{"formula": "partially Cl-substituted Ge(100)-(2×1):H (one H per dimer atom, 0.8 H nm⁻² exchanged for Cl)", "case": "1.28 nm² slab cell", "xc": "r2SCAN+rVV10", "remark": "from a provisional projection", "ICOHP(Cl-Ge), mean for added Cl bonded to 1 Ge [eV]": -6.02, "ICOBI_avg (Cl–Ge) for added Cl with 1 Cl–Ge bonds": 0.85}
{"formula": "NbAs", "sg": "No. 109", "case": "freestanding 0.68-nm-thick (112)-oriented thin film, asymmetric slab of 6 atomic layers, ordered Cl adlayer (3.2 atoms/nm²) on the Nb-terminated top surface", "xc": "PBEsol on rescaled r2SCAN geometries", "remark": "functionals differ widely on its moments", "largest local magnetic moment on any atom [μB]": 0.31, "algebraically smallest magnetic moment on any atom (largest moment defined as positive) [μB]": -0.01, "sum of local magnetic moments per 13-atom cell [μB]": 0.57}
{"formula": "monoclinic HfO₂", "sg": "No. 14", "case": "tin–lutetium complex (Sn_{Hf}–Lu_{Hf}), charge 0, spin 1/2, about C1 symmetry, nucleus: Hf with 7 O at 2.00 to 2.32 Å, 2.15 Å from the atom with the most spin", "xc": "HSE", "remark": "the isotropic part lacks core polarization", "isotropic hyperfine coupling constant of ¹⁷⁷Hf [MHz]": -25.1, "axial part (A∥ − A_iso)/2 of the ¹⁷⁷Hf hyperfine tensor [MHz]": 1.11}
{"formula": "amorphous In-Ga-Zn oxide (In:Ga:Zn = 1:2:1)", "case": "O atom (bonded to 1 In, 1 Ga and 1 Zn; 3.05 Å from the defect) at an O vacancy holding one H (charge +1; as H on metal; the missing O was bonded to 1 In and 2 Ga; nearest metals Ga at 1.8 Å, In at 2.3 Å, Zn at 2.8 Å, Zn at 2.8 Å and Zn at 3.1 Å)", "xc": "r²SCAN", "remark": "such values missed their lab check; a learned potential made the glass", "¹⁷O quadrupole coupling C_Q (eQV_zz/h) [MHz]": 5.33, "quadrupolar asymmetry": 0.28}